Simulation summary

* Al$_{2}$Na$_{2}$SiS$_{6}$ (space group Cc, monoclinic): DFT (r2SCAN) V$_{zz}$ at the Si nucleus -1.08 ×10²¹ V/m², (V$_{xx}$ − V$_{yy}$)/V$_{zz}$ at the Si site 0.52
* Pd$_{4}$CaSr$_{2}$Sb$_{3}$ (space group P$\bar{4}$m2, tetragonal): DFT (r2SCAN) V$_{zz}$ at the Sr nucleus 2.34 ×10²¹ V/m², (V$_{xx}$ − V$_{yy}$)/V$_{zz}$ at the Sr site 0.13, magnitude of e²qQ/h at the Sr site 17.3 MHz, max. NQR freq. (Sr) 2.88 MHz, V$_{zz}$ at the Ca nucleus 3.52 ×10²¹ V/m², (V$_{xx}$ − V$_{yy}$)/V$_{zz}$ at the Ca site 0.00
* Ir$_{3}$Mn (space group I4/mmm, tetragonal): DFT (r2SCAN) V$_{zz}$ at the Mn nucleus -0.80 ×10²¹ V/m², (V$_{xx}$ − V$_{yy}$)/V$_{zz}$ at the Mn site 0.00, magnitude of e²qQ/h at the Mn site 6.37 MHz, max. NQR freq. (Mn) 1.91 MHz
* Pd2GaBi (space group Pmmn): DFT (r2SCAN) V$_{zz}$ at the Pd nucleus -5.23 ×10²¹ V/m², (V$_{xx}$ − V$_{yy}$)/V$_{zz}$ at the Pd site 0.20, magnitude of e²qQ/h at the Pd site 83.5 MHz, max. NQR freq. (Pd) 24.9 MHz, V$_{zz}$ at the Ga nucleus 5.60 ×10²¹ V/m², (V$_{xx}$ − V$_{yy}$)/V$_{zz}$ at the Ga site 0.85
* Ba4GeSeBr2 (space group P2/m): r²SCAN+rVV10 V$_{zz}$ at the Ge nucleus 2.58 ×10²¹ V/m², (V$_{xx}$ − V$_{yy}$)/V$_{zz}$ at the Ge site 0.04, magnitude of e²qQ/h at the Ge site 12.2 MHz, max. NQR freq. (Ge) 2.04 MHz, V$_{zz}$ at the Se nucleus -3.16 ×10²¹ V/m², (V$_{xx}$ − V$_{yy}$)/V$_{zz}$ at the Se site 0.81
* KGd(SO4)2 (space group P-1): DFT (r2SCAN) V$_{zz}$ at the K nucleus -2.03 ×10²¹ V/m², (V$_{xx}$ − V$_{yy}$)/V$_{zz}$ at the K site 0.75, magnitude of e²qQ/h at the K site 2.96 MHz, max. NQR freq. (K) 1.61 MHz, V$_{zz}$ at the Gd nucleus 5.59 ×10²¹ V/m², (V$_{xx}$ − V$_{yy}$)/V$_{zz}$ at the Gd site 0.38
* Sc$_{2}$BaF$_{8}$ (space group C2/m, monoclinic): DFT (r2SCAN) V$_{zz}$ at the Ba nucleus 1.55 ×10²¹ V/m², (V$_{xx}$ − V$_{yy}$)/V$_{zz}$ at the Ba site 0.95, magnitude of e²qQ/h at the Ba site 8.84 MHz, max. NQR freq. (Ba) 5.04 MHz, V$_{zz}$ at the Sc nucleus 1.28 ×10²¹ V/m², (V$_{xx}$ − V$_{yy}$)/V$_{zz}$ at the Sc site 0.49
* KP$_{7}$ (space group Pbcm, orthorhombic): r²SCAN+rVV10 V$_{zz}$ at the K nucleus -1.34 ×10²¹ V/m², (V$_{xx}$ − V$_{yy}$)/V$_{zz}$ at the K site 0.01, magnitude of e²qQ/h at the K site 1.95 MHz, max. NQR freq. (K) 0.974 MHz
* RbMnAs (space group P4/nmm): r²SCAN+rVV10 V$_{zz}$ at the Rb nucleus 0.118 ×10²¹ V/m², (V$_{xx}$ − V$_{yy}$)/V$_{zz}$ at the Rb site 0.00, magnitude of e²qQ/h at the Rb site 0.380 MHz, max. NQR freq. (Rb) 0.190 MHz, V$_{zz}$ at the Mn nucleus 2.41 ×10²¹ V/m², (V$_{xx}$ − V$_{yy}$)/V$_{zz}$ at the Mn site 0.00
* Zn$_{11}$Ba (space group I4$_{1}$/amd, tetragonal): DFT (r2SCAN) V$_{zz}$ at the Ba nucleus -0.83 ×10²¹ V/m², (V$_{xx}$ − V$_{yy}$)/V$_{zz}$ at the Ba site 0.00, magnitude of e²qQ/h at the Ba site 4.73 MHz, max. NQR freq. (Ba) 2.36 MHz
* RhGeS3 (space group P21/m): r²SCAN+rVV10 V$_{zz}$ at the Rh nucleus 3.52 ×10²¹ V/m², (V$_{xx}$ − V$_{yy}$)/V$_{zz}$ at the Rh site 0.28, V$_{zz}$ at the Ge nucleus -2.98 ×10²¹ V/m², (V$_{xx}$ − V$_{yy}$)/V$_{zz}$ at the Ge site 0.39, magnitude of e²qQ/h at the Ge site 14.1 MHz, max. NQR freq. (Ge) 2.32 MHz
* MoTaCa$_{2}$O$_{6}$ (space group P2$_{1}$/m, monoclinic): r²SCAN+U V$_{zz}$ at the Ta nucleus 25.5 ×10²¹ V/m², (V$_{xx}$ − V$_{yy}$)/V$_{zz}$ at the Ta site 0.05, magnitude of e²qQ/h at the Ta site 1957 MHz, max. NQR freq. (Ta) 419 MHz, V$_{zz}$ at the Mo nucleus -10.0 ×10²¹ V/m², (V$_{xx}$ − V$_{yy}$)/V$_{zz}$ at the Mo site 0.07
* K$_{2}$CsBSe$_{3}$ (space group Pmmn, orthorhombic): r²SCAN+rVV10 V$_{zz}$ at the Cs nucleus -8.55 ×10²¹ V/m², (V$_{xx}$ − V$_{yy}$)/V$_{zz}$ at the Cs site 0.08, magnitude of e²qQ/h at the Cs site 0.709 MHz, max. NQR freq. (Cs) 0.152 MHz, V$_{zz}$ at the K nucleus 1.89 ×10²¹ V/m², (V$_{xx}$ − V$_{yy}$)/V$_{zz}$ at the K site 0.23
* ZnNi$_{9}$Cr$_{2}$ (space group P4/mmm, tetragonal): DFT (r2SCAN) V$_{zz}$ at the Cr nucleus 0.50 ×10²¹ V/m², (V$_{xx}$ − V$_{yy}$)/V$_{zz}$ at the Cr site 0.00, magnitude of e²qQ/h at the Cr site 1.80 MHz, max. NQR freq. (Cr) 0.899 MHz, V$_{zz}$ at the Zn nucleus 0.28 ×10²¹ V/m², (V$_{xx}$ − V$_{yy}$)/V$_{zz}$ at the Zn site 0.00
* AgCrS2 (space group P63/mmc): DFT (r2SCAN) V$_{zz}$ at the S nucleus 4.17 ×10²¹ V/m², (V$_{xx}$ − V$_{yy}$)/V$_{zz}$ at the S site 0.00, magnitude of e²qQ/h at the S site 7.01 MHz, max. NQR freq. (S) 3.50 MHz
* CeNa$_{8}$Si$_{6}$O$_{18}$ (space group R$\bar{3}$m, rhombohedral): DFT (r2SCAN) V$_{zz}$ at the Ce nucleus -13.8 ×10²¹ V/m², (V$_{xx}$ − V$_{yy}$)/V$_{zz}$ at the Ce site 0.00, V$_{zz}$ at the Si nucleus -4.48 ×10²¹ V/m², (V$_{xx}$ − V$_{yy}$)/V$_{zz}$ at the Si site 0.50
* Zr$_{2}$HfC$_{2}$ (space group Immm, orthorhombic): DFT (r2SCAN) V$_{zz}$ at the Hf nucleus 44.3 ×10²¹ V/m², (V$_{xx}$ − V$_{yy}$)/V$_{zz}$ at the Hf site 0.05, magnitude of e²qQ/h at the Hf site 3612 MHz, max. NQR freq. (Hf) 774 MHz, V$_{zz}$ at the Zr nucleus -6.95 ×10²¹ V/m², (V$_{xx}$ − V$_{yy}$)/V$_{zz}$ at the Zr site 0.23
* Sc5MgNi4 (space group P4/mmm): DFT (r2SCAN) V$_{zz}$ at the Mg nucleus -0.76 ×10²¹ V/m², (V$_{xx}$ − V$_{yy}$)/V$_{zz}$ at the Mg site 0.00, magnitude of e²qQ/h at the Mg site 3.67 MHz, max. NQR freq. (Mg) 1.10 MHz
* Zn$_{3}$Mn$_{4}$Cr$_{2}$C$_{3}$ (space group C2/c, monoclinic): DFT (r2SCAN) V$_{zz}$ at the Cr nucleus 2.27 ×10²¹ V/m², (V$_{xx}$ − V$_{yy}$)/V$_{zz}$ at the Cr site 0.67, magnitude of e²qQ/h at the Cr site 8.25 MHz, max. NQR freq. (Cr) 4.42 MHz
* Ba2Pt6SnP (space group C2/m): DFT (r2SCAN) V$_{zz}$ at the Ba nucleus 4.42 ×10²¹ V/m², (V$_{xx}$ − V$_{yy}$)/V$_{zz}$ at the Ba site 0.99, magnitude of e²qQ/h at the Ba site 25.2 MHz, max. NQR freq. (Ba) 14.5 MHz, V$_{zz}$ at the Sn nucleus -13.5 ×10²¹ V/m², (V$_{xx}$ − V$_{yy}$)/V$_{zz}$ at the Sn site 0.05
* OsSr$_{2}$KO$_{5}$ (space group Immm, orthorhombic): DFT (r2SCAN) V$_{zz}$ at the K nucleus 2.94 ×10²¹ V/m², (V$_{xx}$ − V$_{yy}$)/V$_{zz}$ at the K site 0.07, magnitude of e²qQ/h at the K site 4.28 MHz, max. NQR freq. (K) 2.14 MHz, V$_{zz}$ at the Sr nucleus 4.64 ×10²¹ V/m², (V$_{xx}$ − V$_{yy}$)/V$_{zz}$ at the Sr site 0.51
* ScNiIO$_{6}$ (space group P$\bar{3}$1c, trigonal): DFT (r2SCAN) V$_{zz}$ at the Ni nucleus -0.50 ×10²¹ V/m², (V$_{xx}$ − V$_{yy}$)/V$_{zz}$ at the Ni site 0.00, magnitude of e²qQ/h at the Ni site 1.98 MHz, max. NQR freq. (Ni) 0.988 MHz, V$_{zz}$ at the Sc nucleus 3.73 ×10²¹ V/m², (V$_{xx}$ − V$_{yy}$)/V$_{zz}$ at the Sc site 0.00
* HgMnCl4 (space group R-3m): r²SCAN+U+rVV10 V$_{zz}$ at the Mn nucleus 1.43 ×10²¹ V/m², (V$_{xx}$ − V$_{yy}$)/V$_{zz}$ at the Mn site 0.00, magnitude of e²qQ/h at the Mn site 11.4 MHz, max. NQR freq. (Mn) 3.43 MHz
* MnCmOTe$_{2}$ (space group C2/m, monoclinic): DFT (r2SCAN) V$_{zz}$ at the O nucleus 1.89 ×10²¹ V/m², (V$_{xx}$ − V$_{yy}$)/V$_{zz}$ at the O site 0.35, magnitude of e²qQ/h at the O site 1.17 MHz, max. NQR freq. (O) 0.344 MHz
* Li$_{2}$Cs$_{3}$Br$_{5}$ (space group Imm2, orthorhombic): r²SCAN+rVV10 V$_{zz}$ at the Li nucleus 0.047 ×10²¹ V/m², (V$_{xx}$ − V$_{yy}$)/V$_{zz}$ at the Li site 0.59, magnitude of e²qQ/h at the Li site 0.046 MHz, max. NQR freq. (Li) 0.024 MHz
* AgHg2RhF8 (space group P2/m): r²SCAN+rVV10 V$_{zz}$ at the Ag nucleus 4.89 ×10²¹ V/m², (V$_{xx}$ − V$_{yy}$)/V$_{zz}$ at the Ag site 0.86, V$_{zz}$ at the Rh nucleus -7.23 ×10²¹ V/m², (V$_{xx}$ − V$_{yy}$)/V$_{zz}$ at the Rh site 0.38
* V$_{3}$Ta$_{2}$C$_{4}$ (space group C2/m, monoclinic): DFT (r2SCAN) V$_{zz}$ at the Ta nucleus -13.4 ×10²¹ V/m², (V$_{xx}$ − V$_{yy}$)/V$_{zz}$ at the Ta site 0.16, magnitude of e²qQ/h at the Ta site 1028 MHz, max. NQR freq. (Ta) 220 MHz
* La$_{6}$GeP$_{2}$Te$_{3}$ (space group C2/m, monoclinic): r²SCAN+rVV10 V$_{zz}$ at the Ge nucleus 1.04 ×10²¹ V/m², (V$_{xx}$ − V$_{yy}$)/V$_{zz}$ at the Ge site 0.62, magnitude of e²qQ/h at the Ge site 4.93 MHz, max. NQR freq. (Ge) 0.796 MHz, V$_{zz}$ at the P nucleus 0.42 ×10²¹ V/m², (V$_{xx}$ − V$_{yy}$)/V$_{zz}$ at the P site 0.59
* AlCuCsF$_{6}$ (space group Pnma, orthorhombic): r²SCAN+U V$_{zz}$ at the Cs nucleus 3.00 ×10²¹ V/m², (V$_{xx}$ − V$_{yy}$)/V$_{zz}$ at the Cs site 0.02, magnitude of e²qQ/h at the Cs site 0.249 MHz, max. NQR freq. (Cs) 0.053 MHz, V$_{zz}$ at the Cu nucleus 29.8 ×10²¹ V/m², (V$_{xx}$ − V$_{yy}$)/V$_{zz}$ at the Cu site 0.07
* CrGe2F6 (space group C2/c): r²SCAN+U+rVV10 V$_{zz}$ at the Cr nucleus 8.64 ×10²¹ V/m², (V$_{xx}$ − V$_{yy}$)/V$_{zz}$ at the Cr site 0.12, magnitude of e²qQ/h at the Cr site 31.3 MHz, max. NQR freq. (Cr) 15.7 MHz, V$_{zz}$ at the Ge nucleus -19.6 ×10²¹ V/m², (V$_{xx}$ − V$_{yy}$)/V$_{zz}$ at the Ge site 0.63
* TiIr4Al3 (space group I4/mmm): DFT (r2SCAN) V$_{zz}$ at the Ti nucleus -0.56 ×10²¹ V/m², (V$_{xx}$ − V$_{yy}$)/V$_{zz}$ at the Ti site 0.00, magnitude of e²qQ/h at the Ti site 3.33 MHz, max. NQR freq. (Ti) 0.713 MHz
* cobalt(II) pyrophosphate (Co$_{2}$P$_{2}$O$_{7}$) (space group P$\bar{1}$, triclinic): r²SCAN+U V$_{zz}$ at the Co nucleus 9.23 ×10²¹ V/m², (V$_{xx}$ − V$_{yy}$)/V$_{zz}$ at the Co site 0.53, magnitude of e²qQ/h at the Co site 93.8 MHz, max. NQR freq. (Co) 19.5 MHz, V$_{zz}$ at the P nucleus 6.59 ×10²¹ V/m², (V$_{xx}$ − V$_{yy}$)/V$_{zz}$ at the P site 0.06